CrTi2O6 in P-31m by GGA-PBEsol -> E_f -2.60 eV/atom
Fe13Ir3 in P4/mmm by r²SCAN -> maximum local moment m_max 2.99 Bohr magnetons, μ_0M 2.27 T, abs(P(E_F)) 19 %, energy of the lowest non-ferromagnetic order relative to the ferromagnetic state 111 meV per magnetic atom
ScGeSe in P4/nmm by r²SCAN+rVV10 -> crystal density 5.61 g cm⁻³, decomposition energy (negative if stable) 117 meV per atom, cohesive energy per atom 4.86 eV/atom, DOS at E_F 0.36 per eV per atom
InSbTe in Pnma by a search for surface states (r²SCAN+rVV10) -> calculated surface electronic gap from a semilocal exchange-correlation functional 0.75 eV